Q: What does r2SCAN+rVV10 give for ThC2 [P3121] (wavelength: 633, thickness: 10)?
A: The CIELAB yellow-blue coordinate b* is 25, the chroma C* is 25, the flat-surface absorptance averaged over the solar spectrum is 31 %, the daylight transmittance at a film thickness of 10 nm is 51 %, the width of the spectral range with hyperbolic behavior is 0.00 eV and the absolute reflectance anisotropy between polarizations at 633 nm is 9 points.